{"compound": "RbCN", "space_group": "Pmmn", "method": "PET-MAD-S 1.6+D3(BJ) (machine-learned potential)", "E_f [eV atom⁻¹]": -0.43, "experimental value": "RbCN (Fm-3m): formation enthalpy -117 kJ/mol (298.15 K)"}
{"compound": "RuRh2Pt", "space_group": "I-4m2", "method": "RPA@PBEsol", "remark": "doubtful: it includes the strain energy of another functional's geometry", "E_f [eV atom⁻¹]": 0.00}
{"compound": "ordered ZnS0.4Se0.6", "space_group": "R3m", "method": "BLYP+D3", "E_f [eV atom⁻¹]": -0.93}
{"compound": "Ru2CoAl3", "space_group": "P-3m1", "method": "rSCAN", "E_f [eV atom⁻¹]": -0.67}
{"compound": "CsCl-type SrTe", "method": "RPA@r2SCAN", "E_f [eV atom⁻¹]": -1.77}
{"compound": "CdGa2Se4", "space_group": "P-42m", "method": "r2SCAN+D3(BJ)", "E_f [eV atom⁻¹]": -0.71}
{"compound": "MgZn2WAs4", "space_group": "I-42m", "method": "SOGGA11", "E_f [eV atom⁻¹]": -0.01}
{"compound": "Ca3Al2As4", "space_group": "C2/c", "method": "SCAN", "remark": "doubtful: it includes the strain energy of another functional's geometry", "E_f [eV atom⁻¹]": -1.10}
{"compound": "K4AuHCl2", "space_group": "P2/m", "method": "GGA-PBEsol", "E_f [eV atom⁻¹]": -1.03}
{"compound": "Zr2NiAg", "space_group": "Fm-3m", "method": "PET-OMat-S (machine-learned potential)", "E_f [eV atom⁻¹]": -0.11}
{"compound": "Ca3In2O6", "space_group": "I4/mmm", "method": "r2SCAN+D3(BJ)", "E_f [eV atom⁻¹]": -2.43}
{"compound": "Ti3Ir", "space_group": "Fm-3m", "method": "GGA-PBEsol", "E_f [eV atom⁻¹]": -0.54}
{"compound": "RbTlGe2Cl6", "space_group": "R3", "method": "HSE", "E_f [eV atom⁻¹]": -1.17}
{"compound": "ordered Mg0.75Hg0.25Te", "space_group": "R3m", "method": "r²SCAN", "E_f [eV atom⁻¹]": -0.84}
{"compound": "Hf3VCN2", "space_group": "I4mm", "method": "MACE-MPA-0 (machine-learned potential)", "E_f [eV atom⁻¹]": -1.15}
{"compound": "Nb3In", "space_group": "Cmmm", "method": "HSE", "remark": "doubtful: it includes the strain energy of another functional's geometry", "E_f [eV atom⁻¹]": -0.01}